1. BaSrLi4 [Immm]: r2SCAN meta-GGA volume 36.7 A^3/atom
2. GeSiC2 [P-6m2, #187], -0.5% [11-20] uniaxial strain: rev-vdW-DF2 volume 15.0 A^3/atom
3. YRh2NiB [P4/mmm, #123]: HISS volume 13.6 A^3/atom
4. CaAg3Ga2 [Cmmm, #65], -1% equibiaxial strain in (001): HISS volume 19.6 A^3/atom